r2SCAN run on hcp Y [P63/mmc] finished: Wulff shape elongation = 1, flatness of the equilibrium crystal shape = 1.01, percentage area of the main crystallographic form in the equilibrium habit = 45 %, average surface energy of the equilibrium crystal shape = 1.04 J/m², ΔE_f (5 nm particle) = 0.275 eV/atom, equilibrium morphology sphericity = 0.96
r2SCAN run on TiMn2Al5 [I4/mmm], neutral Ti vacancy finished: total magnetic moment difference (cell with one vacancy minus perfect cell) = 0.46 μB
r2SCAN run on zirconium sulfide (Zr3S4) [Cmmm] finished: theoretical bandgap energy = 0.00 eV
r2SCAN+rVV10, against HSE06's band edges run on InAsSe3 [Cmc21], Br_i center finished: donor ionization energy ΔE_D from the conduction band edge = 0.31 eV, acceptor ionization energy = 0.91 eV, trap depth of the deepest defect level, relative to the nearest band edge = 0.31 eV